Calculated properties

[DFT-r2SCAN] Mg4HfSiO8 (C2/m), at 12 GPa: me* = 0.50 m_0
[optB88-vdW] Ge3HfO8 (P2, No. 3): me* = 0.33 m_0
[PBEsol+D3(BJ)] Al2GaN3 (Immm, No. 71), +1.6% uniaxial strain along [100], other dimensions held: me* = 0.37 m_0
[PBE+D3(BJ)] O2PbZn (P4/nmm, No. 129): me* = 0.22 m_0